1. C2Si (P3m1), (11-20) surface, 4.4 Å film: WC (remark: doubtful: it includes the strain energy of another functional's geometry) surface formation energy 2.4 J/m^2
2. wurtzite GaP (P63mc), (10-10) surface, 13.5 Å film: PBE+D3(BJ) (remark: doubtful: it includes the strain energy of another functional's geometry) surface formation energy 0.9 J/m^2 [expt.: GaP (zinc-blende, F-43m): surface energy = 1.9 J/m² ((110) face)]